Computed values

Q: What does r2SCAN give for Sr₂Ag₅Zn₄ [Fmmm, #69]?
A: The mean Bader atomic volume of strontium is 20.4 Å3, the mean Bader atomic volume of silver is 23.8 Å3 and the mean Bader atomic volume of zinc is 18.7 Å3.

Q: What does r2SCAN give for Zr₃ZnN [Cmcm, #63]?
A: The width of the hyperbolic region is 0.00 eV and the mean imaginary part of the interband dielectric function from 800 to 2500 nm is 26.

Task: estimate the r2SCAN result for Zr3Mn2Pd [P4/mmm].
Answer: net magnetization 0.47 T and degree of spin polarisation at the Fermi energy -6 %

Task: estimate the r²SCAN+rVV10 result for Cs₃Ag₂BiBr₈ [P3̄m1, #164].
Answer: occupation n_5p per Cs atom 6.0, band center ε_5p − E_VBM of occupied Cs states -7.41 eV, occupation n_4d per Ag atom 9.9, band center ε_4d − E_VBM of occupied Ag states -2.28 eV, occupation n_6s per Bi atom 2.0 and band center ε_6s − E_VBM of occupied Bi states -10.02 eV

Q: What does r²SCAN+rVV10 give for HfTiBi4 [I422]?
A: The volume per atom is 24.9 Å³/atom.

Task: estimate the r²SCAN+rVV10 result for GaSnSe₂ [I4/mcm, #140].
Answer: formation energy -0.49 eV/atom

Task: estimate the r2SCAN result for Zr₃RuB₇ [Cmcm, #63].
Answer: DOS(EF) 0.31 per eV per atom

Task: estimate the r2SCAN result for Ag₅Pb₂O₆ [P3̄1m, #162].
Answer: ħω_p 2.43 eV, Fermi velocity vF (rms) 6.01 ×10⁵ m/s, product of resistivity and mean free path 49.7 ×10⁻¹⁶ Ω m², minimum plasma frequency 1.96 eV, largest intraband plasma frequency 2.64 eV and ρλ product along the best axis 42.1 ×10⁻¹⁶ Ω m²

Task: estimate the r2SCAN result for Ta2Fe7 [Fmmm].
Answer: total magnetic moment per atom 1.68 μ_B/atom

Task: estimate the r2SCAN result for NaMg₄(AsO₄)₃ [I4̄2d, #122].
Answer: electron DOS effective mass 0.43 m_0, effective density of states in the conduction band at 300 K 7.2e+18 cm⁻³, spacing of the two lowest CBs 1.24 eV, hole effective mass 11 m_0, hole DOS effective mass 22 m_0 and effective valence band density of states (300 K) 2.7e+21 cm⁻³

Q: What does r²SCAN + SOC give for CsRb2Bi [Fm-3m]?
A: The spin splitting ΔEVB is 0.00 meV, the k-linear spin-splitting coefficient of the valence band is 0.00 eV Å, the CB spin splitting is 0.00 meV and the CB spin-splitting coefficient α is 0.00 eV Å.

Task: estimate the r2SCAN result for Sc₄MgPdCu₂ [R3̄m, #166].
Answer: formation energy -0.34 eV/atom

Q: What does r2SCAN give for WPdPt₄ [Pmmm, #47]?
A: The real permittivity ε′ at 633 nm is -9.0 and the dielectric loss factor ε″ at 633 nm wavelength is 38.

Q: What does r2SCAN give for Rb₂CuF₅ [P4/mmm, #123]?
A: The occupation n_4p per Rb atom is 6.0, the band center ε_4p − E_VBM of occupied Rb states is -7.36 eV, the occupation n_3d per Cu atom is 8.7, the band center ε_3d − E_VBM of occupied Cu states is -3.36 eV, the occupation n_2p per F atom is 5.7 and the band center ε_2p − E_VBM of occupied F states is -1.90 eV.

Task: estimate the r²SCAN+U result for Tl₃Mg₂NiF₉ [P3̄m1, #164].
Answer: separation of the two highest valence bands in the VBM spin channel 0.00 eV

Task: estimate the r²SCAN+rVV10 result for Ag₃Au₂Br₈ [P1̄, #2].
Answer: formation energy -0.28 eV/atom